Crystal; Case; Functional; Remark; Work function of the unfunctionalized surface [eV]
bare Ir(111) surface; ordered monolayer of the phosphonic acid C2H7O3P (R-PO(OH)2 → RPO3H* + ½ H2, R = ethyl), 4.49 molecules/nm², 2 per cell; BEEF-vdW on rev-vdW-DF2 geometries; not checked against measurements; 5.72
unmodified TiN (100) surface; ordered monolayer of the alcohol C8H18O (R-OH → RO* + ½ H2, R = octyl), 3.74 molecules/nm², 1 per cell; optB88-vdW on rev-vdW-DF2 geometries; "not checked against measurements; noisy by about 0.05 eV"; 3.20
bare Al(111) surface; ordered monolayer of the carboxylic acid C7H5F9O2 (R-COOH → RCOO* + ½ H2, R = 1H,1H,2H,2H-perfluorohexyl), 3.63 molecules/nm², 1 per cell; optB88-vdW on rev-vdW-DF2 geometries; "not checked against measurements; noisy by about 0.05 eV"; 4.22
bare Nb(110); ordered monolayer of the thiol C18H38S (R-SH → RS* + ½ H2, R = octadecyl), 3.72 molecules per nm², 2 per cell; optB88-vdW on rev-vdW-DF2 geometries; "not checked against measurements; noisy by about 0.05 eV"; 4.71
bare Co(0001) surface; ordered monolayer of the phosphonic acid C12H24F3O3P (R-PO(OH)2 → RPO3H* + ½ H2, R = 12,12,12-trifluorododecyl), 3.81 molecules/nm², 1 per cell; optB88-vdW on rev-vdW-DF2 geometries; "not checked against measurements; noisy by about 0.05 eV"; 5.23
bare Ag(111) surface; ordered monolayer of the thiol C11H22S (R-SH → RS* + ½ H2, R = undec-10-enyl), 5.56 molecules/nm², 2 per cell; rev-vdW-DF2; not checked against measurements; 4.77
unmodified RuO2 (110) surface; ordered monolayer of the carboxylic acid C5H10O2 (R-COOH → RCOO* + H*, R = butyl, H* on a surface anion), 3.4 molecules/nm², 2 per cell; rev-vdW-DF2; "not checked against measurements; r2SCAN+rVV10's magnetism here may be an artefact"; 5.68
unmodified RuAl (110) surface; ordered monolayer of the sulfonic acid C10H5F17O3S (R-SO3H → RSO3* + ½ H2, R = 1H,1H,2H,2H-perfluorodecyl), 2.66 molecules/nm², 1 per cell; optB88-vdW on rev-vdW-DF2 geometries; "not checked against measurements; r2SCAN+rVV10's magnetism here may be an artefact; noisy by about 0.05 eV"; 4.91
bare Cu(100); ordered monolayer of C6H6O (R-OH → RO* + ½ H2, R = phenyl), 4.51 molecules per nm², 2 per cell; optB88-vdW on rev-vdW-DF2 geometries; "not checked against measurements; noisy by about 0.05 eV"; 4.83
bare Au(111); ordered monolayer of the amine C18H39N (R-NH2 → RNH2*, R = octadecyl), 5.49 molecules per nm², 2 per cell; BEEF-vdW on rev-vdW-DF2 geometries; "not checked against measurements; without the herringbone reconstruction"; 5.37
bare Rh(111) surface; ordered monolayer of the phosphonic acid C10H6F17O3P (R-PO(OH)2 → RPO3H* + ½ H2, R = 1H,1H,2H,2H-perfluorodecyl), 2.3 molecules/nm², 1 per cell; optB88-vdW on rev-vdW-DF2 geometries; "not checked against measurements; noisy by about 0.05 eV"; 5.47